Calculated properties

[PBEsol] CsCdP in P63/mmc: min. optical phonon freq. at Γ (imag. as negative) = 41.60 cm^-1, Tr(κ_L)/3 at 300 K = 1.632 W/m·K, basal-plane (⊥ c) lattice thermal conductivity at T = 300 K = 2.046 W/m·K, phonon thermal conductivity along the c-axis at 300 K = 0.802 W/m·K, directionally averaged lattice thermal conductivity at 300 K without isotope scattering = 1.648 W/m·K